Calculated properties

DFT-HSE06 gives monoclinic K$_{8}$Zn$_{4}$Ge$_{4}$O$_{15}$(O$_{2}$) (P2$_{1}$) a calculated band gap of 4.56 eV.
DFT-r2SCAN gives orthorhombic hafnium iridium arsenide (HfIrAs) (Pnma) a modulus of rigidity of 83 GPa and a Young's modulus of 219 GPa.
BEEF-vdW, on RPBE's structures gives the (111) face of cubic rhodium arsenide (Rh$_{2}$As) (Fm-3m) (slab: large) an energy of adsorption E$_{ad}$ of hydrogen at the BEEF-vdW level of 0.29 eV, an energy of adsorption E$_{ad}$ of sulfur at the BEEF-vdW level of -0.63 eV and an E$_{ads}$(H) − E$_{ads}$(S) (BEEF-vdW) of 0.92 eV.
r2SCAN+rVV10 gives rhombohedral potassium gadolinium oxide (KGdO$_{2}$) (R-3m) a largest site-resolved magnetic moment of 6.86 μB, a saturation magnetization of 0.00 T and an E(lowest non-FM order) − E(FM) of -4 meV per magnetic atom.
DFT-r2SCAN gives the (111) face of tetragonal magnesium cadmium tin telluride (Mg$_{26}$Cd$_{9}$SnTe$_{36}$) (P-4m2) a surface energy of 0.44 J m⁻².
DFT-HSE06 predicts that monoclinic Li$_{3}$SrCaPN$_{4}$ (P2$_{1}$/m) has a calculated band gap of 3.47 eV.
DFT-r2SCAN predicts that the (010) face of monoclinic iron nickel silicide (FeNiSi$_{2}$) (P2$_{1}$) has a surface energy of 1.80 J m⁻².
DFT-r2SCAN predicts that Ag4CdGe2S7 (Cc) has a ΔH$_{f}$ of -0.38 eV atom⁻¹.